Q: What does r2SCAN ΔSCF on r2SCAN+rVV10 geometries give for an F atom (bonded to S, and to Zr of the surface) of intact adsorbed SF6 on bare, unpassivated (-111) surface of the monoclinic polymorph of ZrO2 (0.75 nm⁻² coverage) (remark: not checked against measurements; less sure, as electrons probably drifted into a level that the hole pulls down)?
A: The core-level F 1s binding-energy shift (relative to F bonded to S in gaseous SF6) is -0.81 eV and the final-state (screening) part of the F 1s shift (relative to F bonded to S in gaseous SF6) is -1.63 eV.

Q: What does HSE06 ΔSCF on r2SCAN+rVV10 geometries give for an F atom (bonded to C, and to Hf of the surface) of intact adsorbed hexafluorobutadiene on bare, unpassivated (-111) surface of the monoclinic polymorph of HfO2 (0.76 nm⁻² coverage) (remark: not checked against measurements; at best metastable, as a reacted form is lower)?
A: The core-level F 1s binding-energy shift (relative to F bonded to C in gaseous C4F6, 1.31 Å from its heavy neighbour) is -3.19 eV.

Task: estimate the PBEsol ΔSCF on r2SCAN+rVV10 geometries result for an F atom (bonded to Ta; F-Ta 1.83 Å) of intact adsorbed TaF5 on bare Si(100) p(2×2) surface with tilted dimers (0.85 nm⁻² coverage) (remark: not checked against measurements; partly dissociated, with a bond stretched by over 18%; less sure, as electrons probably drifted into a level that the hole pulls down).
Answer: core-level F 1s binding-energy shift (relative to F bonded to Ta in gaseous TaF5, a mean over 5 such atoms) -1.65 eV

Task: estimate the PBEsol ΔSCF on r2SCAN+rVV10 geometries result for an F atom (in CF; bonded to C) of reacted CF2 (split into CHFO (with OH from the slab, with no bond to the surface) and F (on Mg)) on MgO with a hydroxylated (111) face carrying bridging OH at an areal density of 13.1 nm⁻² (1.09 nm⁻² coverage) (remark: not checked against measurements; other products may be lower; less sure, as electrons probably drifted into a level that the hole pulls down).
Answer: core-level F 1s binding-energy shift (relative to F bonded to C in gaseous CF2) -4.51 eV

Q: What does PBEsol ΔSCF on r2SCAN+rVV10 geometries give for an F atom (in C4F5; bonded to C; F-C 1.37 Å; one of 4 alike) of reacted hexafluorobutadiene (split into F (on Ir) and C4F5 (on Ir and O)) on Ir(111), with a quarter layer of O in fcc hollows (2×2) (coverage 0.98 per nm²) (remark: not checked against measurements; other products may be lower)?
A: The core-level F 1s binding-energy shift (relative to F bonded to C in gaseous C4F6, a weighted mean over 6 such atoms, after adding the adsorbate-free surface's work function) is -3.25 eV.

Task: estimate the r2SCAN ΔSCF on r2SCAN+rVV10 geometries result for an F atom (in C4F5; bonded to C; one of 4 alike) of reacted hexafluorobutadiene (split into C4F5 (on Ti) and F (on Ti)) on clean (100)-oriented TiN surface (0.86 nm⁻² coverage) (remark: not checked against measurements; other products may be lower; the hole is probably overscreened in this small cell; a charge-transfer final state, so the main line may lie higher).
Answer: core-level F 1s binding-energy shift (relative to F bonded to C in gaseous C4F6, F-C 1.31 Å, after adding the adsorbate-free surface's work function) -3.38 eV and final-state (screening) part of the F 1s shift (relative to F bonded to C in gaseous C4F6, F-C 1.31 Å, after adding the adsorbate-free surface's work function) -1.56 eV

Q: What does HSE06 ΔSCF on r2SCAN+rVV10 geometries give for an F atom (in C5H2F6O2; bonded to C; one of 6 alike) of reacted hexafluoroacetylacetone (enol) (turned into C6H5F6O2 (with CH3 from the slab, on Si)) on (101) surface of α-cristobalite SiO2 bearing 2.4 trimethylsiloxy and 2.4 OH groups per square nanometer (0.61 nm⁻² coverage) (remark: not checked against measurements; one of several forms of this termination; other products may be lower)?
A: The core-level F 1s binding-energy shift (relative to F bonded to C in gaseous Hhfac, a mean over 6 such atoms) is -1.49 eV.

Q: What does RPBE ΔSCF on r2SCAN+rVV10 geometries give for an F atom (bonded to Ti of the surface) of reacted CF2 (split into CF (on Si and Ti) and F (on Ti)) on pristine C54 TiSi2(001) (0.64 nm⁻² coverage) (remark: not checked against measurements; the thin slab distorts; the surface is metastable, as it has a lower form; other products may be lower)?
A: The core-level F 1s binding-energy shift (relative to F bonded to C in gaseous CF2, after adding the adsorbate-free surface's work function) is -7.95 eV.

Q: What does HSE06 ΔSCF on r2SCAN+rVV10 geometries give for an F atom (bonded to Mo; F-Mo 1.84 Å; one of 2 alike) of intact adsorbed MoF6 on clean (101)-oriented anatase-type TiO2 surface (0.86 nm⁻² coverage) (remark: not checked against measurements; at best metastable, as a reacted form is lower)?
A: The core-level F 1s binding-energy shift (relative to F bonded to Mo in gaseous MoF6) is -2.77 eV.

Task: estimate the RPBE ΔSCF on r2SCAN+rVV10 geometries result for an F atom (in F2S; bonded to S; F-S 1.63 Å) of reacted SF4 (split into F2S (on Ni) and 2 × F (on Si)) on pristine NiSi(010) in the Pnma setting with b as the smallest lattice parameter (0.89 nm⁻² coverage) (remark: not checked against measurements; the thin slab distorts; the surface is metastable, as it has a lower form; other products may be lower).
Answer: core-level F 1s binding-energy shift (relative to F bonded to S in gaseous SF4, a mean over 4 such atoms, after adding the adsorbate-free surface's work function) -4.35 eV

Task: estimate the CCSD(T) with a fixed core hole on r2SCAN+rVV10 geometries result for an F atom (bonded to Cl; F-Cl 1.61 Å) of gaseous chlorine trifluoride (ClF3) (isolated molecule).
Answer: core-level F 1s binding-energy shift (relative to F bonded to H in gaseous HF) 0.60 eV

Task: estimate the PBEsol ΔSCF on r2SCAN+rVV10 geometries result for an F atom (bonded to W; one of 5 alike) of intact adsorbed WF6 on bare Ge(100) p(2×2) surface with tilted dimers (0.78 nm⁻² coverage) (remark: not checked against measurements; partly dissociated, with a bond stretched by over 18%; less sure, as electrons probably drifted into a level that the hole pulls down).
Answer: core-level F 1s binding-energy shift (relative to F bonded to W in gaseous WF6) -3.41 eV

Q: What does HSE06 ΔSCF on r2SCAN+rVV10 geometries give for an F atom (bonded to Mo; F-Mo 1.83 Å; one of 2 alike) of intact adsorbed MoF6 on hydroxyl-covered β-Ga2O3(010) slab with 5.8 terminal and 5.8 bridging OH per nm² of surface (0.73 nm⁻² coverage) (remark: not checked against measurements; at best metastable, as a reacted form is lower; a bond of the surface opens; less sure, as electrons probably drifted into a level that the hole pulls down)?
A: The core-level F 1s binding-energy shift (relative to F bonded to Mo in gaseous MoF6) is -2.33 eV.

Task: estimate the r2SCAN ΔSCF result for the Ti(Si)–F(C) center in 4H-SiC (4H polytype, charge -1, on the C site with 4 Si at 1.89 Å and the Si site with 4 C at 1.89 to 1.90 Å, atom: F with 1 Si at 1.60 Å and 1 Ti at 2.04 Å, part of the defect) (remark: such values missed their lab check, which had only other elements).
Answer: core-level F 1s binding-energy shift (relative to F on C's site at charge +1) -1.54 eV, initial-state part of the F 1s shift (relative to F on C's site at charge +1) -1.75 eV and final-state (screening) part of the F 1s shift (relative to F on C's site at charge +1) 0.21 eV

Q: What does HSE06 ΔSCF on r2SCAN+rVV10 geometries give for an F atom (in C4F3; bonded to C; F-C 1.34 Å; one of 2 alike) of reacted hexafluorobutadiene (split into 3 × F (on Al) and C4F3 (on Al and N)) on clean (10-10)-oriented AlN surface (1.08 nm⁻² coverage) (remark: not checked against measurements; other products may be lower)?
A: The core-level F 1s binding-energy shift (relative to F bonded to C in gaseous C4F6, a weighted mean over 6 such atoms) is -3.41 eV.

Task: estimate the r2SCAN ΔSCF on r2SCAN+rVV10 geometries result for an F atom (in C5H3F6O2; bonded to C; one of 6 alike) of reacted hexafluoroacetylacetone (enol) (turned into C5H3F6O2 (with H from the slab, on Si)) on Si0.5Ge0.5(100)-(2×1) slab whose dimer atoms each carry one H (0.82 nm⁻² coverage) (remark: not checked against measurements; one random arrangement of the alloy; other products may be lower).
Answer: core-level F 1s binding-energy shift (relative to F bonded to C in gaseous Hhfac, a mean over 6 such atoms) -1.70 eV, initial-state part of the F 1s shift (relative to F bonded to C in gaseous Hhfac, a mean over 6 such atoms) -0.82 eV and final-state (screening) part of the F 1s shift (relative to F bonded to C in gaseous Hhfac, a mean over 6 such atoms) -0.88 eV